Compound	Symmetry	System	Method	Remark	Surface energy γ [J m-2]
AlScGe(010) surface	Cmcm	thickness t = 19.6 Å	r2SCAN+rVV10	doubtful: it includes the strain energy of another functional's geometry	1.5
Ca8Sr4Ba(110) surface	C2/m	thickness t = 15.5 Å	MACE-MPA-0 (machine-learned potential)	-	0.4
BiRhSe(001) surface	P213	thickness t = 9.4 Å	GGA-PBEsol	-	0.9
PdCu2	I4/mmm	(001) surface, 8.9 Å film	PET-OMAD-S (machine-learned potential)	-	1.9